DFT results

An O atom (neighbours Ga at 1.85 Å (which has 5 O), Ga at 1.85 Å (5 O), Ga at 1.96 Å (5 O)) in Ga2O3 (amorphous) (defect-free, quenched sample 2, 1 eV broadening, energy scale calibrated to ZnO's measured peak) was studied in LAK with a full core hole on r²SCAN geometries (remark: not checked against measurements; a learned potential made the glass), where its peak absorption cross section at the oxygen K edge (1st peak out of 3) equals 1.10 Mb, its peak absorption cross section at the oxygen K edge (2nd peak out of 3) equals 0.73 Mb and its O K-edge absorption cross section at the 3rd of 3 peaks equals 0.47 Mb.
An O atom (bonded to 4 Zn; 3.52 Å from the defect) at interstitial H (charge -1; as a hydroxyl; nearest metals Zn at 2.4 Å, Zn at 2.5 Å, Ga at 2.8 Å, Ga at 2.9 Å and Zn at 2.9 Å) in amorphous 1:3:6 indium-gallium-zinc oxide was studied in LAK on r²SCAN geometries (remark: such values missed their lab check; a learned potential made the glass; it may ionize in a larger cell; metals trap two of the electrons, and in HSE06 such forms are almost never as stable as charge +1), where its nuclear quadrupole coupling constant C_Q of ¹⁷O equals 2.10 MHz.
Within r²SCAN molecular dynamics, the recoil ejection of SiCl from the surface of H-terminated Si(111) (initially one H per surface Si) with 0.9 H atoms per nm² replaced by Cl (kick along the outward normal to the group SiCl as a whole, which has 3 Si-Si bonds to the surface and whose Si lies 2.09 Å below the highest atom, 1.15 nm² cell at 0 K) (remark: not checked against measurements) is found to have an estimated final outward KE of escaped SiCl following a recoil of 9.622 eV of 0.45 eV.
Within r²SCAN, wz-GaN with a cation-site Sc concentration of 8.33% ((0001) film at +3% biaxial strain, one quasi-random Ga44Sc4N48 cell, uniform polarization reversal through the layered hexagonal structure) is found to have a half the switched polarization along c of 118.5 μC/cm2.
an unsupported (011) nanosheet comprising 8 cationic layers of orthorhombic Pca21-Hf0.5Zr0.5O2 (polar axis c, Hf and Zr in alternate planes, with 1 × (OH⁻ added on the positive face and H⁺ added on the negative face) per 37 Å² cell) was studied in LDA on r²SCAN+rVV10 geometries (remark: not checked against measurements; sensitive to the arrangement of H), where its vacuum level (VL) offset of the +P face with respect to the −P face equals 1.05 eV.
(2,4-dimethylpentadienyl)(ethylcyclopentadienyl)ruthenium adsorbed on a full inhibitor layer of acetic acid (bound by AcOH + NH2* → C2H3O2* + NH3; 4.3 per nm²) on amorphous Si3N4, surface groups: 4.3 NH2/nm² + 4.3 NH/nm² (1.16 nm² cell, gas at 10 Pa) was studied in transition-state theory on optB88-vdW//r²SCAN+rVV10 (remark: not checked against measurements; one patch of a glass that a learned potential made; the slab has a lower form; with estimated vibrations), where its log10 of the equilibrium fractional coverage by the intact molecule at 250 °C, ignoring reactions equals -4.3.
An O atom (bonded to 3 In; 2.72 Å from the defect) at an O vacancy (charge +2; the missing O was bonded to 4 In; nearest metals In at 2.1 Å, In at 2.5 Å, In at 2.6 Å, In at 2.7 Å and Zn at 3.6 Å) in amorphous 2:1:1 indium-gallium-zinc oxide was studied in r²SCAN (remark: such values missed their lab check; a learned potential made the glass), where its nuclear quadrupole coupling constant C_Q of ¹⁷O equals 5.85 MHz and its EFG tensor asymmetry equals 0.83.
a-Ga-Zn-O (Ga:Zn = 1:2) containing an H_i defect (156-atom sample no. 6) was studied in HSE06 + transition-state theory with r²SCAN prefactors (remark: a learned potential made the glass; the activation energy is too high, to judge by measurements; a lower path may be missing), where its log₁₀(D / cm² s⁻¹) at 100 °C for EF = E_CBM, including trapping at q = -1 equals -17.1, its log₁₀(D / cm² s⁻¹) at 200 °C for EF = E_CBM, including trapping at q = -1 equals -13.6, its log₁₀(D / cm² s⁻¹) at 300 °C for EF = E_CBM, including trapping at q = -1 equals -11.3 and its log₁₀(D / cm² s⁻¹) at 400 °C for EF = E_CBM, including trapping at q = -1 equals -9.7.
The reaction Si-O + NH3 → Si-NH2 + H-O of one molecule with one Si-O bond in carbon-doped oxide (SiCOH) with one CH3 for every three Si (amorphous Si30C10O55H30 model) (at one 1.62 Å bond picked as typical, with the attacked Si bonded to 4 O, and the leaving O to 2 Si at an angle of 137° to the bond) was studied in transition-state theory on r²SCAN+rVV10 (remark: not checked against measurements; the glass is a bond-switching model; may be several orders of magnitude too high; no tunnelling or back reaction), where its intrinsic rate constant at 25 °C with the molecule in place at the bond (log10 of the value in s⁻¹) equals -19.5 and its common logarithm of the rate per bond in s⁻¹ at sorption equilibrium with 1 bar of gas at 25 °C equals -22.2.
Within PBEsol ΔSCF on HSE06 geometries, a Si atom (bonded to 3 Si at 2.35 to 2.42 Å; 0.0 Å from the defect's centre; 0.4 Å into the Si from the Si/SiO2 interface at the channel's lower face) at a Si dangling bond (backed by three Si) (charge -1; 0.4 Å into the Si from the Si/SiO2 interface at the channel's lower face) in a stack of HfO2/SiO2/(001) Si heterostructure (remark: atoms' shifts narrowly missed their lab check; one small model of the interface; the frozen core made Si's shifts 12% too large in test molecules) is found to have a defect-induced shift in the Si 2p binding energy of the same atom of -1.18 eV, a contribution of initial-state effects to the silicon 2p XPS shift compared with the same atom without the defect of -0.91 eV and a screening part of the defect-induced Si 2p core-level shift (same atom, with vs. without the defect) of -0.27 eV.
a single H2O molecule on a free-standing nanoporous h-BN monolayer (one N and its three nearest neighbours removed, 6 pore-edge atoms substituted by O) was studied in rev-vdW-DF2 on r²SCAN+rVV10 geometries (remark: r2SCAN+rVV10 missed its lab check on the few such cases measured), where its energy of physisorption (negative if energetically favourable) equals -0.380 eV.
Within r²SCAN, an O atom (bonded to 3 Zn; to 4 Zn without the defect; 2.59 Å from the defect) at an O vacancy holding one H (charge +1; as H on metal; the missing O was bonded to 1 In, 1 Ga and 2 Zn; nearest metals Zn at 1.9 Å, Ga at 1.9 Å, In at 2.2 Å, Zn at 2.4 Å and In at 3.4 Å) in amorphous 1:1:2 indium-gallium-zinc oxide (remark: such values missed their lab check; a learned potential made the glass) is found to have a nuclear quadrupole coupling constant C_Q of ¹⁷O of 2.87 MHz and an EFG tensor asymmetry of 0.23.
Within PBEsol + Boltzmann transport with a constant mean free path, palladium boride (Pd3B) (space group Pnma) (r2SCAN structure, axes c < a < b) (remark: the same calculation in r2SCAN missed its lab check) is found to have a Hall carrier density at 295 K from the absolute value of the average Hall coefficient of 5.39 ×10²² cm⁻³ and a Hall mobility at 295 K divided by the mean free path in nm of 0.879 cm²/Vs.
interstitial H near the interface of amorphous ZrO2 on amorphous Al2O3 (2.8 Å into the amorphous ZrO2 from interface 1, bonded to 1 O at charge +1, bonded to 2 Zr at charge -1) was studied in HSE06 (remark: one site in one model; a metastable level; the H stays a proton, with its electrons on the stack's own atoms; this method missed its lab check; includes rebonding), where its vertical charge transition level above the VBM of amorphous ZrO2 (charge -1 → 0) equals 0.21 eV, its relaxation energy after the vertical transition from charge -1 to 0 equals 3.03 eV and its configuration-coordinate difference ΔQ between the 0 and -1 charge states equals 8.8 amu^½ Å.
the reaction Ru(Me-amd)* + O* → Ru* + CH3NC(CH3)(O)NCH3* on Ru(10-11) (Me-amd: N,N'-dimethylacetamidinate) was studied in r²SCAN+rVV10//rev-vdW-DF2 (remark: this method puts whole depositions too far uphill), where its reaction energy relative to isolated adsorbed species, without coadsorbate interactions equals 0.91 eV.
Within LC-ωPBE-D3(BJ)/SMD//B3LYP-D4, aqueous Ge-H hydrolysis of the SiGe model cluster Ge(SiH3)2(OH)-H by H2O (3 further explicit waters, in pure water, direct path with no adduct) (remark: this method missed its lab check) is found to have a ΔG(separated reactants → reactant complex) at 25 °C of 13.5 kJ mol⁻¹, a ΔG‡ vs. separated reactants (Ge–O formation, Ge–H cleavage, 2 H transfers, 25 °C) of 165.8 kJ mol⁻¹ and a relative free energy of the product complex (PC) at 25 °C, with the sum of the isolated reactants set to zero of 5.7 kJ mol⁻¹.
the gas-phase reaction W(C2Me2)(CO)5 → W(CO)5 + butyne (C2Me2: 2-butyne, butyne: 2-butyne) was studied in a collision-limit estimate on r²SCAN-D4//PBE0-D3(BJ) (remark: not checked against measurements), where its upper limit of log10 k∞ (k∞ in s⁻¹) at 200 °C equals 3.9, its upper limit of log10 k∞ (k∞ in s⁻¹) at 300 °C equals 6.3 and its upper limit of log10 k∞ (k∞ in s⁻¹) at 400 °C equals 8.0.
Within ωB97M-V/SMD//B3LYP-D4, the third intermediate in the aqueous cleavage of the Si-O bond of SiF3-OSiF3 (a cluster model of SiO2) by HF with H3O⁺ (3 further explicit waters, etchant at 1 mol/L, its parts already together, associative path; at this point: adduct) is found to have a Wiberg bond index (WBI) for the Si-O bond to the departing group of 0.30, a central Si atomic charge (IAO) of 2.02 e and a q_IAO(leaving O) of -0.86 e.
Within r²SCAN on r²SCAN+rVV10 geometries, one Kr atom in SiBCN (amorphous, 8 at% H, model formula Si28B24N54C8H10) (at one cell's lowest site, centred 2.92 Å from the nearest atom of the undisturbed glass, closest contact Kr to H 2.93 Å) (remark: not checked against measurements; the glass is a bond-switching model) is found to have a dissolution energy (referenced to the free gas, negative if favorable) of -0.16 eV.
Zn_Mg in B1 MgO (charge 0, atom: O with 5 Mg at 2.08 to 2.10 Å and 1 Zn at 2.13 Å, 2.1 Å from the defect) was studied in HSE06 ΔSCF on r²SCAN geometries (remark: such values missed their lab check), where its binding-energy shift of the O 1s photoemission peak from its position in the defect-free material equals -0.02 eV.
Within r²SCAN+rVV10, one W atom on free-standing monolayer 1T-TiS2 with two S vacancies, one in each face and as close as they can be (remark: this method missed its lab check; the empty opening is metastable; a lower state that displaces an atom of the sheet isn't counted) is found to have a depth of the deepest binding site below the free-atom energy (positive if bound) of 5.65 eV, an adsorption energy at the most stable site relative to bulk W, negative if more stable than the bulk of 2.71 eV and an energy of the most strongly bound site measured from the adatom state on the pristine sheet of -0.23 eV.
OH⁻-induced splitting of GaCl2(H2O)-AsH2 (GaAs model cluster) at its Ga–As bond under aqueous conditions (3 further explicit waters, etchant at 1 mol/L, hydrolysis) was studied in LC-ωPBE-D3(BJ)/SMD//B3LYP-D4 (remark: this method missed its lab check; the change with temperature is unreliable; the metal has fewer neighbors than in many solids, so may react far more easily than its film; the metal may hold too few waters; ωB97M-V's barriers on metals are below measured ones), where its base-10 logarithm of the per-bond Eyring rate in s⁻¹ at 80 °C and an etchant concentration of 1 mol L⁻¹ equals -3.6.
Within rev-vdW-DF2, cobalt iodide (CoI2) (space group C2/m) (remark: open d shells are described poorly without a U) is found to have a closest Co-I contact of 2.653 Å.
Within PBEsol on HSE06 geometries, the Va_Al-Va_O complex in θ-Al2O3 (charge 0, spin 1/2, on the Al site with 4 O at a mean 1.77 Å and the O site with 3 Al at a mean 1.83 Å, about Cs symmetry, nucleus: Al with 6 O at 1.88 to 1.96 Å, part of the defect, 3.6 Å from the atom with the most spin) (remark: the isotropic part lacks core polarization) is found to have an isotropic component of the aluminum-27 hyperfine interaction of -3.53 MHz and a ²⁷Al dipolar hyperfine coupling b (A∥ = a_iso + 2b) of 0.34 MHz.